Ca3MnO4 [Pmmm] by r2SCAN + spin-orbit coupling → manganese orbital moment m_orb for S ∥ c 0.003 μB, Mn orbital moment for magnetization along the b axis 0.002 μB
BaDyFe4O7 [P1] by r2SCAN+U → square root of the a-axis mean-square displacement of Fe at 298 K 0.107 angstrom, square root of the b-axis mean-square displacement of Fe at 298 K 0.100 angstrom, rms thermal displacement of Fe atoms parallel to c at 298 K 0.100 angstrom, square root of the a-axis mean-square displacement of O at 298 K 0.112 angstrom, square root of the b-axis mean-square displacement of O at 298 K 0.111 angstrom, rms thermal displacement of O atoms parallel to c at 298 K 0.107 angstrom